* B20 RuGe: MS2 volume per atom 14 Å3/atom
* Ba2TiSnO6 in P4/mmm, tetragonal, under uniaxial strain of -0.75% in the [001] direction: rigid-ion Morse (force field) volume per atom 13 Å3/atom
* Ti3Ru4Sb in R-3m, rhombohedral: r2SCAN meta-GGA computed band-gap energy 0.0 eV
* Ta2Ru4CoNi in P4/mmm, -2% uniaxial strain along [001]: mBEEF DOS within ~0.2 eV of E_F 0.904 states/eV per atom, uniaxial stress (tension positive) -3.583 GPa
* Pb2HgS2Br2 in C2/m: rev-vdW-DF2 bulk elastic modulus 23 GPa
* PuSn3 in Pm-3m, cubic: DFT (PBEsol) (remark: not the ground state) ΔH_f -0.5 eV/atom
* CsClF6 in R-3m: AM05 ΔH_f -1.4 eV/atom
* Rb2Sn2O3 in R-3m: PBE0@PBE computed band-gap energy 2.3 eV
* Mg2Cu in Fm-3m, cubic, constrained to the Mg2Ni lattice: r2SCAN meta-GGA bulk elastic modulus 65 GPa
* C4H4N8 in P21/c, monoclinic: HSE06+D3(BJ) computed E_g^dir 3.392 eV
* Co2Pd8Ga in C2/m, monoclinic: r2SCAN meta-GGA net magnetic moment μ 0.5 Bohr magnetons per atom
* Fe3Co4Pd in Pm, monoclinic: PET-OMat-S (machine-learned potential) Voigt–Reuss–Hill shear modulus 61.88 GPa, Young's modulus (Voigt–Reuss–Hill average) 166.5 GPa, ν (Hill average) 0.345, aggregate compressional wave velocity V_P 5.437 km/s, speed of sound (shear waves, polycrystal) 2.642 km/s, elastic-constant Debye temperature T_D 386.7 K
* Ba2HfSTe2Se in Immm, orthorhombic, +1.6% biaxial strain in (010), no Poisson relaxation: HSE06 hybrid DFT computed E_g^dir 0.911 eV, energy difference ΔE with respect to the unstrained lattice 5.802 meV atom⁻¹, ⟨σ_∥⟩ (tension positive) 1.655 GPa
* TiPo in P63/mmc, hexagonal: r2SCAN meta-GGA (remark: doubtful: the average over energy may be far from the value at the Fermi level itself, and can even change the other way) DOS within ~0.2 eV of E_F 0.674 states/eV per atom
* Zr3Hf5Si8 in Pm, on the lattice of Zr3Ti5Si8: DFT (PBEsol) DOS within ~0.4 eV of E_F 0.255 states/eV per atom
* WCrNi in Imma, orthorhombic, biaxial ε_∥ = -2%, (010) plane: optPBE-vdW volume per atom 13 Å3/atom